Simulation summary

CH3CHCHC/W(110) / rev-vdW-DF2 / minimum bond length from adsorbed-species carbon to surface tungsten: 2.10 Å / minimum bond length from adsorbed-species hydrogen to surface tungsten: 2.03 Å / longest C–C bond in the adsorbed species: 1.51 Å / longest intra-adsorbate C-H bond length: 1.16 Å